{"formula": "a-InGaZnO₄ model prepared by cooling at 270 K/ps", "case": "O atom (bonded to 1 In and 2 Ga; 3.42 Å from the defect) at an O vacancy (charge 0; the missing O was bonded to 1 In, 1 Ga and 2 Zn; nearest metals Ga at 1.5 Å, Zn at 1.8 Å, In at 2.3 Å, Zn at 2.6 Å and Ga at 3.4 Å)", "xc": "r²SCAN", "remark": "such values missed their lab check; a learned potential made the glass; the structure isn't a minimum in HSE06; includes a lasting rearrangement of the glass", "quadrupole coupling C_Q of ¹⁷O [MHz]": 5.08, "field-gradient asymmetry η": 0.78}